First-principles data

| crystal | symmetry | functional | result |
|---|---|---|---|
| Mo2SnCdO6 | R3, #146 | r²SCAN+U | theoretical band gap 1.45 eV |
| NiRh2Sb3 | P63/mcm | r²SCAN+rVV10 | theoretical band gap 0.00 eV |
| NiBi2O5 | P21/c, #14 | r²SCAN+U+rVV10 | theoretical least direct gap 0.85 eV |
| Sn2SrSe5 | Pna21, #33 | r2SCAN | density 5.17 g/cm³; energy above competing phases 30 meV/atom; cohesive energy 3.50 eV/atom |